Q: What does rev-vdW-DF2//r²SCAN+rVV10 give for the reaction O-AlMe2* + O3 → O-AlMe(OOOMe)* (oxidant's insertion; following O-H* + AlMe3 → O-AlMe2* + CH4; the grafted Al is bonded to one O and one OH of the surface) on SiO2(101) surface (α-cristobalite) bearing 4.9 OH/nm² as single silanols (1.63 nm² surface cell) (remark: not checked against measurements; a barrierless path may exist; a lower path may exist; one determinant describes ozone poorly; the surface has already gained unpaired spins)?
A: The activation barrier (from the adsorbed state) is 0.04 eV and the overall barrier (largest rise from any state to a later one) is 0.04 eV.

Q: What does r²SCAN+rVV10 give for the reaction N-H* + SiMe(OMe)3 → N-SiMe(OMe)2* + MeOH (first ligand exchange) on (0001)-oriented beta-Si3N4 with surface concentrations of 6.0 NH2/nm2 and 6.0 NH/nm2 (1.50 nm² supercell) (remark: this method missed its lab check on barriers; a higher saddle may lie on the way)?
A: The activation barrier (from the adsorbed state) is 1.12 eV, the transition-state energy (relative to the separated reactants) is 0.43 eV, the reverse barrier (from the adsorbed products) is 0.68 eV and the overall barrier (largest rise from any state to a later one, desorption included) is 1.12 eV.